First-principles data

## Co3Cu (P-6m2, hexagonal)
DFT (LDA) results
density of states within about 0.4 eV of the Fermi level: 1.056 states/eV per atom
spin polarisation near the Fermi level: -48.43 %
largest spin moment on one atom: 1.604 μB

## NaAlP2Se6, As substituting for P in a sheet, 25% As
hybrid DFT (HSE06) results
height between the outermost atoms: 3.485 Å
mean distance from the doped site to its 4 nearest neighbours: 2.325 Å
change in area per atom: 1.019 %

## CsHg2GaSe4, (001) film, about 9 Å thick (on the ordered crystal's own axes), with Cu for the outermost Hg
DFT (PBEsol) results
ionization potential: 5.56 eV

## SiBiTe3, Sn substituting for Bi in a sheet, 1 in 6
DFT (r2SCAN) results
substitution energy: 0.33 eV

## InAl4P2As3 (I-4m2), neutral P-on-Al antisite (site 2 of 2), 30-atom cell, from the pure elements
hybrid DFT (HSE06) results
remark: doubtful: it includes the strain energy of another functional's geometry
formation energy: 3.43 eV

## Ca2Hf3O8 (C2/m, monoclinic), (100) facet, 10.5 Å thick film
DFT (LDA) results
remark: doubtful: it includes the strain energy of another functional's geometry
surface energy: 0.84 J/m2

## Ca2AlBiO6 (P2_1/c, monoclinic), (010) facet, 5.6 Å thick film
DFT (r2SCAN) results
computed smallest direct gap: 1.469 eV

## vacancy-ordered double perovskite Rb2PdI6, (111) facet, 6.4 Å thick film
SCAN+rVV10 results
ionization potential: 5.79 eV

## PdSbF6 (Fm-3m), (001) surface, 12.5 Å film
r²SCAN+SOC results
density of states within about 0.2 eV of the Fermi level: 0.768 states/eV per atom

## TiIrGe (P-6m2, hexagonal), (11-20) facet, 6.4 Å thick film
DFT (r2SCAN) results
work function: 4.48 eV

## NaGaO2 (Pna2_1, orthorhombic), (010) facet, 3.6 Å thick film
BEEF-vdW results
remark: doubtful: it includes the strain energy of another functional's geometry
surface energy: 1.06 J/m2

## skippenite (Bi2Se2Te), substitutional Ru on the Bi site, 1-in-14 replacement
DFT (r2SCAN) results
remark: doubtful: it includes the strain energy of another functional's geometry
substitution energy: 1.38 eV

## RbLiSnBr6 (P312)
SevenNet-l3i5+D3(BJ) (machine-learned potential) results
bulk modulus: 13 GPa

## MnPt3O8 (R-3m, rhombohedral), isolated sheet, number of layers: 1
r²SCAN+rVV10 results
remark: not the ground state
electron affinity: 5.83 eV

## Co5Al4Ge (P4/mmm, tetragonal), substitutional Au on the Co site (site 2 of 3), 1-in-20 replacement
MACE-MPA-0 (machine-learned potential) results
substitution energy: 1.19 eV

## Ba6Ni2SiO7 (P1, triclinic), pair in the middle configuration
DFT (r2SCAN) results
remark: doubtful: the reference from which the result counts may be unsound
interaction energy of the pair (negative for attraction): -1.738 eV

## Nb3S4 (P63/m), Br substituting for S (6-fold site), 1 in 16
DFT (r2SCAN) results
lattice constant a: 9.743 Å
lattice constant c: 3.401 Å
mean distance from the doped site to its 6 nearest neighbours: 2.770 Å
change in volume per atom: 2.523 %

## RbKHgTe (F-43m, cubic)
DD-r²SCANH results
computed widest gap near the Fermi level: 2.982 eV
computed gap between filled and empty levels: 2.982 eV

## Cr2AlC (R3m, rhombohedral), (11-20) facet, 4.2 Å thick film
DFT (PBEsol) results
work function: 4.07 eV

## MoNi9Al2 (P4/mmm, tetragonal)
PBEsol+DMFT results
largest lasting moment of a d shell in the paramagnet: 0.155 μB
largest instantaneous moment of a d shell: 1.772 μB

## CsCl-type ScIr
DFT (PBEsol) results
computed gap between filled and empty levels: 0.000 eV

## Cd4ZnTe5 (Cm, monoclinic)
DFT (PBEsol) results
electron effective mass: 0.06 m_e

## Ga3B2P5 (R3m, rhombohedral)
hybrid DFT (HSE06) results
computed widest gap near the Fermi level: 1.373 eV
computed gap between filled and empty levels: 1.373 eV

## Pd4Ni2Ge2Si (Amm2, orthorhombic), substitutional Ir on the Pd site (site 1 of 3), 1-in-16 replacement
DFT (PBEsol) results
density of states within about 0.4 eV of the Fermi level: 0.317 states/eV per atom